Task: estimate the PBEsol at r2SCAN's lattice result for Fe on Ga's site next to S on N's site in wurtzite GaN (P63mc) (charge 0, Cs symmetry).
Answer: mean separation of the defect's sulfur atom from 3 neighbouring gallium atoms 2.240 angstrom

Q: What does r²SCAN give for S on As's site next to a vacancy of Ga in zinc-blende GaAs (F-43m) (charge -2, C3v symmetry)?
A: The ⟨d(S–Ga)⟩ (defect S, 3 neighbors, 64-site cell, 1 k-point) is 2.381 angstrom and the total magnetic moment (spin contribution) is 0 μ_B.